First-principles data

With r2SCAN, we obtain for O_As at the As core of the 90° Shockley partial dislocation in AlAs (aluminum arsenide) (F$\bar{4}$3m) (Burgers vector 1/6⟨112⟩, line along ⟨110⟩, glide plane (111), core structure: glide set, with the double-period reconstruction, one defect per 16.1 Å of line) (remark: not checked against measurements; includes the potential of a charged line, which depends on the cell) a transition level above the bulk valence band (-1/-3, at the core) of 1.05 eV.

With HSE06 on r2SCAN geometries, we obtain for B interstitial at an a-type TED in SiC (silicon carbide) (P6$_3$mc) (4H crystal, dislocation running along [0001], b = 1/3⟨11-20⟩, plane of glide (1$\bar{1}$00), energetically preferred core of those found, line coverage of one defect per 10.1 Å) (remark: not checked against measurements) a transition level above the bulk valence band (+1/-1, in the bulk) of 2.61 eV.

With r2SCAN, we obtain for the In vacancy at the In-core 30° Shockley partial in InP (indium(III) phosphide) (F$\bar{4}$3m) (Burgers vector 1/6⟨112⟩, line along ⟨110⟩, glide plane (111), core structure: glide set, with its core atoms paired along the line, one defect per 16.7 Å of line) (remark: not checked against measurements; includes the potential of a charged line, which depends on the cell; a neighbour fills the vacancy at the core or in the bulk) a transition level above the bulk valence band (+1/-1, at the core) of 0.80 eV.